DFT results

With r²SCAN ΔSCF on r²SCAN+rVV10 geometries, we obtain for a surface Zn atom (bonded to H and 3 O; 1.4 Å below the adsorbate-free surface's top heavy atom) beside intact adsorbed trisilylamine on hydroxylated wurtzite ZnO(0001), with 5.6 bridging OH per nm² (coverage 0.92 per nm²) (remark: its lab check passed, but had no case like this; the slab has an unscreened polarization field; at best metastable, as a reacted form is lower; a bond of the surface opens) a core-hole screening contribution to the Zn 2p3/2 BE shift relative to the substrate signal of -0.19 eV.